Simulation summary

PBE predicts that Sb at the Ge position (Sb_Ge) in SnSiGe₂ in I-42d (1 in 16) (remark: doubtful) has a ΔE_sub of 0.6 eV.